DFT results

crystal & space group & case & functional & remark & result \\
\hline
PdNi₃ & R-3m, rhombohedral & (10-10) surface plane, d_slab = 5.2 Å & HSE06 hybrid DFT & doubtful & work function 4.38 eV \\
YNi₂Ge & P6₃/mmc, hexagonal & - & GGA-PBEsol & - & volume 15.8 Å³/atom \\
In₅NP₄ & Cm, monoclinic & neutral vacant In site (site 2 of 5), 30-atom supercell, elemental reference states & DFT-LDA & doubtful: it includes the strain energy of another functional's geometry & formation energy 4.16 eV \\
ordered Ta₀.₅Nb₀.₅Mo & P4/mmm, tetragonal & (110) surface plane, d_slab = 6.8 Å & optB88-vdW & - & theoretical band gap 0.00 eV \\